r2SCAN+rVV10 run on La6SbP3S2 in C2/m finished: unscreened free-electron (Drude) plasma energy = 3.46 eV, lowest unscreened intraband plasma energy over electric-field directions = 3.32 eV, lowest plasmon excitation energy = 1.17 eV, transparency bandwidth above the plasmon resonance = 0.00 eV, solar absorptivity of the opaque material = 66 %, daylight transmission at 10 nm thickness = 56 %
r2SCAN run on Y2CoRu3 in R-3m finished: unscreened free-electron (Drude) plasma energy = 3.78 eV, lowest unscreened intraband plasma energy over electric-field directions = 2.52 eV, lowest plasmon excitation energy = 9.92 eV, Q_LSP (−ε′/ε″) at 633 nm = 0.37, solar absorptivity of the opaque material = 33 %, daylight transmission at 10 nm thickness = 15 %
r2SCAN+rVV10 run on BaTeSe2 in C222 finished: unscreened free-electron (Drude) plasma energy = 3.52 eV, lowest unscreened intraband plasma energy over electric-field directions = 0.30 eV, lowest plasmon excitation energy = 11.03 eV, Q_LSP (−ε′/ε″) at 633 nm = 0.03, solar absorptivity of the opaque material = 63 %, daylight transmission at 10 nm thickness = 57 %
r2SCAN run on Ni6Zn2Al in P-62m finished: unscreened free-electron (Drude) plasma energy = 5.03 eV, lowest unscreened intraband plasma energy over electric-field directions = 4.36 eV, lowest plasmon excitation energy = 14.76 eV, Q_LSP (−ε′/ε″) at 633 nm = 0.49, solar absorptivity of the opaque material = 34 %, daylight transmission at 10 nm thickness = 29 %
r2SCAN run on Sr2Rh5As4 in Fmmm finished: unscreened free-electron (Drude) plasma energy = 3.19 eV, lowest unscreened intraband plasma energy over electric-field directions = 1.99 eV, lowest plasmon excitation energy = 16.85 eV, Q_LSP (−ε′/ε″) at 633 nm = 0.03, solar absorptivity of the opaque material = 47 %, daylight transmission at 10 nm thickness = 35 %
r2SCAN+rVV10 run on CrS2 (chromium disulfide) in P-3m1 finished: unscreened free-electron (Drude) plasma energy = 3.56 eV, lowest unscreened intraband plasma energy over electric-field directions = 3.18 eV, lowest plasmon excitation energy = 22.06 eV, solar absorptivity of the opaque material = 59 %, daylight transmission at 10 nm thickness = 49 %, spectral width of the hyperbolic regime = 0.00 eV
r2SCAN run on VRhH in P4/mmm finished: unscreened free-electron (Drude) plasma energy = 5.47 eV, lowest unscreened intraband plasma energy over electric-field directions = 5.09 eV, lowest plasmon excitation energy = 8.10 eV, Q_LSP (−ε′/ε″) at 633 nm = 0.15, solar absorptivity of the opaque material = 36 %, daylight transmission at 10 nm thickness = 12 %
r2SCAN run on Nb2Ni2In in P42/mnm finished: unscreened free-electron (Drude) plasma energy = 2.03 eV, lowest unscreened intraband plasma energy over electric-field directions = 1.56 eV, lowest plasmon excitation energy = 15.04 eV, solar absorptivity of the opaque material = 40 %, daylight transmission at 10 nm thickness = 17 %, spectral width of the hyperbolic regime = 0.00 eV
r2SCAN run on Ca2LaAg3 in Cmmm finished: unscreened free-electron (Drude) plasma energy = 4.43 eV, lowest unscreened intraband plasma energy over electric-field directions = 3.74 eV, lowest plasmon excitation energy = 10.31 eV, Q_LSP (−ε′/ε″) at 633 nm = 0.60, solar absorptivity of the opaque material = 35 %, daylight transmission at 10 nm thickness = 45 %
r2SCAN+rVV10 run on AuGeBi in C2 finished: unscreened free-electron (Drude) plasma energy = 2.36 eV, lowest unscreened intraband plasma energy over electric-field directions = 0.97 eV, lowest plasmon excitation energy = 13.10 eV, Q_LSP (−ε′/ε″) at 633 nm = 0.06, solar absorptivity of the opaque material = 39 %, daylight transmission at 10 nm thickness = 13 %
r2SCAN run on BaCa3Au4 in P4/mmm finished: unscreened free-electron (Drude) plasma energy = 5.06 eV, lowest unscreened intraband plasma energy over electric-field directions = 4.95 eV, lowest plasmon excitation energy = 10.38 eV, Q_LSP (−ε′/ε″) at 633 nm = 0.73, solar absorptivity of the opaque material = 37 %, daylight transmission at 10 nm thickness = 62 %
r2SCAN run on CaMg2Zn6 in P6/mmm finished: unscreened free-electron (Drude) plasma energy = 6.23 eV, lowest unscreened intraband plasma energy over electric-field directions = 5.79 eV, lowest plasmon excitation energy = 11.61 eV, Q_LSP (−ε′/ε″) at 633 nm = 1.3, solar absorptivity of the opaque material = 21 %, daylight transmission at 10 nm thickness = 21 %